DFT results

Formula	Symmetry	System	Theory	Remark	Result
bismuth diselenide	C2/m, monoclinic	-	HSE06+D3	-	shortest Bi–neighbor distance in the first coordination shell 2.703 Å; largest Bi–ligand distance in the first coordination shell 2.987 Å
Sc3Ag3VSe8	R-3m, rhombohedral	-	PBEsol+DMFT	-	largest persistent d-electron local moment in the paramagnet 1.657 Bohr magnetons; maximum short-time (τ = 0) d-shell moment 2.212 Bohr magnetons; quasiparticle mass enhancement 2.572
Ga7As3Sb4	R3, rhombohedral	-	HSE	-	calculated energy gap 0.92 eV
CrTe5	Cmcm	-	r²SCAN	-	magnetic moment per atom 0.35 μB/atom
Cu6BiSn	P-6m2, hexagonal	-	SevenNet-l3i5 (machine-learned potential)	-	G_VRH 11.14 GPa; modulus of elasticity (Hill average) 32.06 GPa; single-crystal elastic constant C11 85.45 GPa; single-crystal elastic constant C12 81.30 GPa; single-crystal elastic constant C13 82.50 GPa; single-crystal elastic constant C33 160.8 GPa
Hf2ZrO	Cc	-	r²SCAN	-	heat of formation -1.48 eV/atom
γ-molybdenum monocarbide	P-6m2, hexagonal	-0.75% biaxial strain in the (0001) plane	HISS	-	density of electronic states g(E) within roughly 0.2 eV on either side of the Fermi level 0.138 states/eV per atom
Pt2Pd3Ni3	Pmmm, orthorhombic	on the lattice of Fe2Pd3Ni3	GGA-PBEsol	-	magnetic moment per atom 0.40 μB/atom
AgKMnTe2	I-4m2	-	HSE	-	maximum site-projected spin moment 4.377 Bohr magnetons
SrPbHf2O6	Pmma	Pmma order with 67% unlike pairs	PBE0	-	R at 589 nm 12.70 %; index of refraction at 589 nm 2.107; extinction coefficient κ (λ = 589 nm) 0.000; index of refraction at 193 nm 3.043; extinction coefficient κ (λ = 193 nm) 0.361
Ru4CoCu3Al8	Amm2	-	GGA-PBEsol	-	heat of formation -0.53 eV/atom
BaCaAg2As2	P-3m1, trigonal	-	r²SCAN	doubtful: the gap is so narrow that the bands may be inverted	CBM effective mass 0.03 m_0
CsCuSe	P6_3/mmc, hexagonal	-	DFT-LDA	-	heat of formation -0.68 eV/atom
CaNb2O6	C2/m	-	PBEsol0	-	calculated energy gap 5.97 eV
Mg4Pt3In	P4/mmm, tetragonal	-	AM05	-	density of electronic states g(E) within roughly 0.2 eV on either side of the Fermi level 0.316 states/eV per atom
YRuIr	Imma, orthorhombic	-	SCAN	doubtful: it includes the strain energy of another functional's geometry	heat of formation -0.68 eV/atom